Computed values

HfZr3C4 [Pm-3m] by r²SCAN => ħω_max 85 meV
tetragonal MgPtZn2 [I4/mmm, No. 139] by PBEsol+SOC => ħω_max 38 meV
hexagonal Sr2ZnSn3 [P63/mmc, No. 194] by PBEsol+SOC => ħω_max 24 meV
tetragonal Hf2Nb2Zn [I4/mmm, No. 139] by r²SCAN => ħω_max 27 meV
monoclinic Pt5Se4 [P21/c, No. 14] by GGA-PBEsol => ħω_max 31 meV
LuIr2 [Fd-3m] by PBEsol+SOC => ħω_max 30 meV
orthorhombic Ti2ZnGa3 [Cmmm, No. 65] by r²SCAN => ħω_max 38 meV
rhombohedral TiMo4 [R-3m, No. 166] by r²SCAN => ħω_max 36 meV